crystal	symmetry	case	measured	method	remark	result
cubic K2PdH6 (potassium palladium hydride)	Fm-3m, no. 225	-	-	DFT (PBEsol)	-	Voigt–Reuss–Hill shear modulus 9.13 GPa; Hill-averaged Young's modulus 23.16 GPa; stiffness matrix element C11 28.56 GPa; stiffness matrix element C12 10.74 GPa; stiffness matrix element C44 9.27 GPa
cubic ZnTiBr6 (zinc titanium bromide)	Fm-3m, no. 225	-	-	vdW-DF	-	Voigt–Reuss–Hill shear modulus 10.31 GPa; Hill-averaged Young's modulus 27.60 GPa; stiffness matrix element C11 42.67 GPa; stiffness matrix element C12 21.24 GPa; stiffness matrix element C44 10.06 GPa
orthorhombic Ti2Mg3Al3 intermetallic	Pmmm, no. 47	-	-	MACE-MPA-0 (machine-learned potential)	-	Voigt–Reuss–Hill shear modulus 53.26 GPa; Hill-averaged Young's modulus 128.1 GPa; Poisson's ratio (Voigt–Reuss–Hill average) 0.203; longitudinal sound velocity vl (polycrystalline) 6.972 km/s; S-wave velocity of the polycrystalline material 4.258 km/s; Debye temperature (elastic) 537.8 K
orthorhombic Si2CP4	Aea2, no. 41	-	-	PET-OMat-S (machine-learned potential)	-	Voigt–Reuss–Hill shear modulus 12.58 GPa; Hill-averaged Young's modulus 32.47 GPa; Poisson's ratio (Voigt–Reuss–Hill average) 0.291; longitudinal sound velocity vl (polycrystalline) 4.408 km/s; S-wave velocity of the polycrystalline material 2.394 km/s; Debye temperature (elastic) 289.3 K
cubic NaAg3HfTe4 (sodium silver hafnium telluride)	P-43m, no. 215	-	-	MACE-MPA-0 (machine-learned potential)	-	Voigt–Reuss–Hill shear modulus 4.59 GPa; Hill-averaged Young's modulus 12.99 GPa; stiffness matrix element C11 36.94 GPa; stiffness matrix element C12 20.66 GPa; stiffness matrix element C44 3.06 GPa; Poisson's ratio (Voigt–Reuss–Hill average) 0.417
orthorhombic IrNi3Cu4 intermetallic	Cmm2, no. 35	-	-	MACE-MPA-0 (machine-learned potential)	-	Voigt–Reuss–Hill shear modulus 65.46 GPa; Hill-averaged Young's modulus 174.0 GPa; Poisson's ratio (Voigt–Reuss–Hill average) 0.329; longitudinal sound velocity vl (polycrystalline) 4.878 km/s; S-wave velocity of the polycrystalline material 2.461 km/s; Debye temperature (elastic) 359.3 K
orthorhombic TaCu3Al intermetallic	Cmcm, no. 63	-	-	MACE-MPA-0 (machine-learned potential)	doubtful: it relaxed to a cell whose proportions differ from the given one's by over 8%	Voigt–Reuss–Hill shear modulus 46.41 GPa; Hill-averaged Young's modulus 126.1 GPa; Poisson's ratio (Voigt–Reuss–Hill average) 0.358; longitudinal sound velocity vl (polycrystalline) 4.689 km/s; S-wave velocity of the polycrystalline material 2.205 km/s; Debye temperature (elastic) 307.6 K
Ga2Te3	Imm2	-	-	r2SCAN meta-GGA	-	Voigt–Reuss–Hill shear modulus 17.07 GPa; Hill-averaged Young's modulus 42.02 GPa; Poisson's ratio (Voigt–Reuss–Hill average) 0.231; longitudinal sound velocity vl (polycrystalline) 3.010 km/s; S-wave velocity of the polycrystalline material 1.781 km/s
CsTmO2	R-3m	-	-	MACE-MPA-0 (machine-learned potential)	-	Voigt–Reuss–Hill shear modulus 46.30 GPa; Hill-averaged Young's modulus 116.7 GPa; stiffness matrix element C11 178.4 GPa; stiffness matrix element C12 51.99 GPa; stiffness matrix element C13 31.60 GPa; stiffness matrix element C33 150.0 GPa
rhombohedral AlGa2B2N5	R3m, no. 160	-	-	PET-MAD-S 1.6 (machine-learned potential)	-	Voigt–Reuss–Hill shear modulus 113.4 GPa; Hill-averaged Young's modulus 294.1 GPa; stiffness matrix element C11 359.6 GPa; stiffness matrix element C12 217.0 GPa; stiffness matrix element C13 97.18 GPa; stiffness matrix element C33 644.3 GPa
MnNiF6	R-3	-	-	r2SCAN meta-GGA	-	Voigt–Reuss–Hill shear modulus 40.73 GPa; Hill-averaged Young's modulus 91.36 GPa; stiffness matrix element C11 81.03 GPa; stiffness matrix element C12 -10.28 GPa; stiffness matrix element C13 36.14 GPa; stiffness matrix element C33 119.7 GPa
Co10CuPd	Cm	-	-	PET-OMat-S (machine-learned potential)	-	Voigt–Reuss–Hill shear modulus 79.29 GPa; Hill-averaged Young's modulus 206.7 GPa; Poisson's ratio (Voigt–Reuss–Hill average) 0.304; longitudinal sound velocity vl (polycrystalline) 5.507 km/s; S-wave velocity of the polycrystalline material 2.925 km/s; Debye temperature (elastic) 433.2 K
cubic Ge4Te3Se	Pm-3m, no. 221	-	-	MACE-MPA-0 (machine-learned potential)	-	Voigt–Reuss–Hill shear modulus 32.10 GPa; Hill-averaged Young's modulus 79.79 GPa; stiffness matrix element C11 144.8 GPa; stiffness matrix element C12 5.20 GPa; stiffness matrix element C44 17.94 GPa; Poisson's ratio (Voigt–Reuss–Hill average) 0.243
Ir8Li3CuGe4	I4/mmm	-	-	PET-OMAD-S (machine-learned potential)	-	Voigt–Reuss–Hill shear modulus 86.09 GPa; Hill-averaged Young's modulus 225.5 GPa; stiffness matrix element C11 321.3 GPa; stiffness matrix element C12 157.2 GPa; stiffness matrix element C13 131.2 GPa; stiffness matrix element C33 298.2 GPa
orthorhombic TiNbW2Al12 intermetallic	Pmmm, no. 47	-	-	PET-OMAD-S (machine-learned potential)	-	Voigt–Reuss–Hill shear modulus 82.72 GPa; Hill-averaged Young's modulus 204.0 GPa; Poisson's ratio (Voigt–Reuss–Hill average) 0.233; longitudinal sound velocity vl (polycrystalline) 6.464 km/s; S-wave velocity of the polycrystalline material 3.813 km/s; Debye temperature (elastic) 508.0 K
hexagonal MgAl2B6 (magnesium aluminum boride)	P6/mmm, no. 191	-	-	PET-OMAD-S (machine-learned potential)	-	Voigt–Reuss–Hill shear modulus 118.9 GPa; Hill-averaged Young's modulus 286.5 GPa; stiffness matrix element C11 531.8 GPa; stiffness matrix element C12 53.41 GPa; stiffness matrix element C13 -7.78 GPa; stiffness matrix element C33 357.0 GPa
tetragonal CaPt2AlSi (calcium platinum aluminum silicide)	P4/nmm, no. 129	-	-	PET-MAD-S 1.6 (machine-learned potential)	-	Voigt–Reuss–Hill shear modulus 27.14 GPa; Hill-averaged Young's modulus 75.18 GPa; stiffness matrix element C11 150.6 GPa; stiffness matrix element C12 62.22 GPa; stiffness matrix element C13 105.3 GPa; stiffness matrix element C33 158.7 GPa
hexagonal RbCsSc2S4 (rubidium cesium scandium sulfide)	P-6m2, no. 187	-	-	PET-MAD-S 1.6+D3(BJ) (machine-learned potential)	-	Voigt–Reuss–Hill shear modulus 32.80 GPa; Hill-averaged Young's modulus 81.42 GPa; stiffness matrix element C11 95.67 GPa; stiffness matrix element C12 31.33 GPa; stiffness matrix element C13 27.28 GPa; stiffness matrix element C33 109.5 GPa
tetragonal Cr3Mn4 intermetallic	I4/mmm, no. 139	-	-	MEAM (force field)	-	Voigt–Reuss–Hill shear modulus 64.99 GPa; Hill-averaged Young's modulus 170.7 GPa; stiffness matrix element C11 233.0 GPa; stiffness matrix element C12 95.64 GPa; stiffness matrix element C13 129.4 GPa; stiffness matrix element C33 195.4 GPa
tetragonal Hf3Mo4 intermetallic	I4/mmm, no. 139	-	-	PET-MAD-S 1.6 (machine-learned potential)	-	Voigt–Reuss–Hill shear modulus 58.59 GPa; Hill-averaged Young's modulus 155.2 GPa; stiffness matrix element C11 238.8 GPa; stiffness matrix element C12 103.5 GPa; stiffness matrix element C13 101.9 GPa; stiffness matrix element C33 237.5 GPa
tetragonal CdCu2SiS4	I-42m, no. 121	-	-	PET-OMAD-S (machine-learned potential)	-	Voigt–Reuss–Hill shear modulus 29.04 GPa; Hill-averaged Young's modulus 77.93 GPa; stiffness matrix element C11 109.8 GPa; stiffness matrix element C12 74.60 GPa; stiffness matrix element C13 69.03 GPa; stiffness matrix element C33 96.84 GPa
cubic CuHf intermetallic	Pm-3m, no. 221	-	-	SevenNet-l3i5 (machine-learned potential)	-	Voigt–Reuss–Hill shear modulus 33.64 GPa; Hill-averaged Young's modulus 93.15 GPa; stiffness matrix element C11 160.7 GPa; stiffness matrix element C12 121.5 GPa; stiffness matrix element C44 48.31 GPa; Poisson's ratio (Voigt–Reuss–Hill average) 0.385
hexagonal Gd2O3 (gadolinium oxide)	P63/mmc, no. 194	-	Gd2O3 (monoclinic, C2/m): shear modulus 58 GPa (polycrystal, 293 K, zero porosity, read from graph); Gd2O3 (phase not stated): Young's modulus 124 GPa (ceramic, containing about 2% Tb, sintered at 1500 C)	HSE06 hybrid DFT	-	Voigt–Reuss–Hill shear modulus 56.39 GPa; Hill-averaged Young's modulus 148.6 GPa; stiffness matrix element C11 233.4 GPa; stiffness matrix element C12 137.3 GPa; stiffness matrix element C13 79.81 GPa; stiffness matrix element C33 186.8 GPa
monoclinic ScRb2SbS4	P2/m, no. 10	-	-	r2SCAN meta-GGA	-	Voigt–Reuss–Hill shear modulus 29.13 GPa; Hill-averaged Young's modulus 72.66 GPa; Poisson's ratio (Voigt–Reuss–Hill average) 0.247; longitudinal sound velocity vl (polycrystalline) 4.827 km/s; S-wave velocity of the polycrystalline material 2.797 km/s
rhombohedral Al2MnGeO6	R3, no. 146	on the lattice of MnAl2SnO6	-	MACE-MPA-0 (machine-learned potential)	-	Voigt–Reuss–Hill shear modulus 72.01 GPa; Hill-averaged Young's modulus 186.1 GPa; stiffness matrix element C11 285.7 GPa; stiffness matrix element C12 128.7 GPa; stiffness matrix element C13 64.35 GPa; stiffness matrix element C33 268.6 GPa
tetragonal MoCrPt6 intermetallic	P4/mmm, no. 123	-	-	SevenNet-l3i5 (machine-learned potential)	-	Voigt–Reuss–Hill shear modulus 74.65 GPa; Hill-averaged Young's modulus 201.5 GPa; stiffness matrix element C11 290.5 GPa; stiffness matrix element C12 193.2 GPa; stiffness matrix element C13 187.6 GPa; stiffness matrix element C33 289.3 GPa
tetragonal Mg2GeTe4	I-42m, no. 121	-	-	DFT (PBEsol)	-	Voigt–Reuss–Hill shear modulus 7.87 GPa; Hill-averaged Young's modulus 21.12 GPa; stiffness matrix element C11 34.67 GPa; stiffness matrix element C12 12.63 GPa; stiffness matrix element C13 20.54 GPa
tetragonal SnNi3 intermetallic	I4/mmm, no. 139	-	-	PET-OMat-S (machine-learned potential)	-	Voigt–Reuss–Hill shear modulus 60.93 GPa; Hill-averaged Young's modulus 162.2 GPa; stiffness matrix element C11 217.4 GPa; stiffness matrix element C12 127.0 GPa; stiffness matrix element C13 136.3 GPa; stiffness matrix element C33 207.4 GPa
PtFeNi4	Pmmm	-	-	MACE-MPA-0 (machine-learned potential)	-	Voigt–Reuss–Hill shear modulus 92.24 GPa; Hill-averaged Young's modulus 241.1 GPa; Poisson's ratio (Voigt–Reuss–Hill average) 0.307; longitudinal sound velocity vl (polycrystalline) 5.439 km/s; S-wave velocity of the polycrystalline material 2.871 km/s; Debye temperature (elastic) 417.3 K
tetragonal Sr4MgS5 (strontium magnesium sulfide)	I4/mmm, no. 139	-	-	PET-OMat-S (machine-learned potential)	-	Voigt–Reuss–Hill shear modulus 32.98 GPa; Hill-averaged Young's modulus 81.05 GPa; stiffness matrix element C11 89.31 GPa; stiffness matrix element C12 36.32 GPa; stiffness matrix element C13 21.98 GPa; stiffness matrix element C33 109.0 GPa
rhombohedral Ru4CuAl3 intermetallic	R-3m, no. 166	-	-	SevenNet-l3i5 (machine-learned potential)	-	Voigt–Reuss–Hill shear modulus 69.16 GPa; Hill-averaged Young's modulus 186.9 GPa; stiffness matrix element C11 299.3 GPa; stiffness matrix element C12 166.1 GPa; stiffness matrix element C13 159.9 GPa; stiffness matrix element C33 318.2 GPa
tetragonal TaNb2Mn3 intermetallic	I4/mmm, no. 139	I4/mmm order with 67% unlike pairs	-	MACE-MPA-0 (machine-learned potential)	-	Voigt–Reuss–Hill shear modulus 95.01 GPa; Hill-averaged Young's modulus 253.4 GPa; Γ-point frequency of the computational cell's topmost phonon branch 273.5 1/cm; total energy with respect to the P4/mmm-ordered phase 1.008 meV per atom; Poisson's ratio (Voigt–Reuss–Hill average) 0.334; longitudinal sound velocity vl (polycrystalline) 6.108 km/s